CsRbSn2O3 (R-3m) / SevenNet-l3i5 (machine-learned potential) / elastic constant C44 8.83 GPa / Poisson's ratio (Hill average) 0.246 / longitudinal speed of sound in a polycrystal 3.053 km/s / transverse speed of sound in a polycrystal 1.772 km/s / elastic Debye temperature 197.2 K